| compound | case | theory | remark | result |
|---|---|---|---|---|
| OH-terminated amorphous SiO2 (4.1 OH nm⁻²) | band of the C-H stretch of CH3 bonded to N (2 modes per cell) at the reacting site before the step O-H* + O-SiMe2(NMe2)* → (O)2SiMe2* + HNMe2 (earlier: SiMe2(NMe2)2 binds at O-H and loses NMe2 as HNMe2), slab model with a cell area of 1.5 nm² | rev-vdW-DF2 | not checked against measurements; one small patch, and a learned potential made the glass | infrared intensity (per cell, field normal to the surface) 6.4 km/mol |
| baddeleyite-type HfO2 | hafnium-site tungsten (WHf), ground-state structure at each charge state q | HSE06 | the supercell may bias an open shell's anisotropy; not checked against measurements | change in formation energy at a hydrostatic volume change of -1.5% (charge +1, Fermi level at the valence band top) -92 meV; change in formation energy at a hydrostatic volume change of +1.5% (charge +1, Fermi level at the valence band top) 81 meV; change in formation energy at -2% biaxial strain in the (001) plane (charge +1, Fermi level at the valence band top) -292 meV; change in formation energy at +2% biaxial strain in the (001) plane (charge +1, Fermi level at the valence band top) 198 meV; change in formation energy at -1% strain under uniaxial stress along [100] (charge +1, Fermi level at the valence band top) -64 meV; change in formation energy at +1% strain under uniaxial stress along [100] (charge +1, Fermi level at the valence band top) 64 meV |
| Ru (0001), bare | RuO4 adsorbed on a full inhibitor layer of hexanethiol (bound by HexSH → C6H13S* + ½ H2; 5.7 per nm²), 1.57 nm² periodic slab model | rev-vdW-DF2//r2SCAN+rVV10 | not checked against measurements; the adsorbed precursor is ionized, so this holds only at about one per cell | molecular adsorption energy (negative if bound) -0.94 eV |
| In-Ga-Zn oxide (amorphous, 4:1:1 metal atomic ratio) | O atom (bonded to 3 In and 1 Ga; 3.12 Å from the defect) at interstitial H (charge -1; as a hydroxyl; nearest metals In at 2.3 Å, Zn at 2.4 Å, In at 2.5 Å, Zn at 2.5 Å and In at 2.7 Å) | HSE06 on r2SCAN geometries | such values missed their lab check; a learned potential made the glass; it may ionize in a larger cell; metals trap two of the electrons, and in HSE06 such forms are almost never as stable as charge +1 | quadrupole coupling C_Q of ¹⁷O -3.42 MHz |
| a-InGaZnO4 at a low density of 4.75 g/cm³ | Zn atom (bonded to 4 O and 1 H; to 4 O without the defect; 2.15 Å from the defect) at an O vacancy holding one H (charge -1; as H on metal; the missing O was bonded to 3 In; nearest metals In at 1.6 Å, In at 1.9 Å, In at 2.1 Å, Zn at 3.0 Å and Zn at 3.3 Å) | r²SCAN | not checked against measurements; a learned potential made the glass; it may ionize in a larger cell; metals trap two of the electrons, and in HSE06 such forms are almost never as stable as charge +1; without the cell's charged background, about 0.2 eV higher per unit of positive charge; with the core hole its sign may differ | initial-state Zn 1s binding-energy shift (relative to its element's mean in the defect-free film) -0.34 eV; initial-state Zn 1s binding-energy shift (relative to the same atom without the defect) -0.24 eV |
| CH3C(CH)CH3(ads) → CH3C(C)CH3(ads) + H(ads) on the Mo(110) surface | - | RPBE//rev-vdW-DF2 | not checked against measurements | reaction energy (each species adsorbed separately) -0.51 eV |
| PH3 on Si(100)-(2×1) bearing an OH–H pair on every dimer in the same-side (non-alternating) arrangement along the row | molecularly adsorbed at 0.85 per nm² | r2SCAN+rVV10 | not checked against measurements | adsorption energy (negative if bound) -0.32 eV |
| dissociative electron capture by gaseous ZrHF3 to give ZrF3 + H⁻ | - | B2GP-PLYP-D3(BJ)//ωB97X-D3(BJ) | not checked against measurements | thermochemical threshold energy at 0 K 2.55 eV |